h-BN (P63/mmc), Al on B's site next to O on N's site, at the measured lattice, charge 0, spin 1/2, about Cs symmetry, nucleus: N with 2 B at 1.40 to 1.42 Å and 1 Al at 1.78 Å, 3.66 Å from the atom with the most spin, mean of 2 alike by HSE06 => p-projected spin magnetization within the atom's PAW sphere 0.004 electrons
OH-terminated α-cristobalite SiO2(101) with 4.9 OH nm⁻² as single silanols, reaction Zn-O-H* + GaMe3 → Zn-O-GaMe2* + CH4 (next cycle's ligand exchange; following O-H* + ZnMe2 → O-ZnMe* + CH4 and then O-ZnMe* + H2O → O-Zn(OH)* + CH4; the grafted Zn is bonded to one O and one OH of the surface), calculated in a cell of 1.63 square nanometers by transition-state theory on HSE06-D3(BJ)//r2SCAN+rVV10 (remark: r2SCAN+rVV10 missed its lab check on barriers; a higher saddle may lie on the way; a lower path may exist) => decadic logarithm of the unimolecular rate constant (s⁻¹) for reaction of the adsorbed complex at 400 °C 4.3